Calculated properties

interstitial O near the interface of SiO2 with the polar 4H-SiC faces, (0001) and (000-1), 3.9 Å into the amorphous SiO2 from interface 2, the C face, (000-1), of 4H-SiC against SiO2, bonded to 2 Si at charge 0, bonded to 2 Si at charge -2, Fermi level at the VBM of 4H-SiC, against O2 molecules by HISS (remark: one site in one model; its rebonding leaves an atom further out short of a bond; the defect moves or rebonds away from this site; not checked against measurements) -> formation energy of the defect with charge q = 0 1.89 eV, formation energy of the defect with charge q = -1 2.25 eV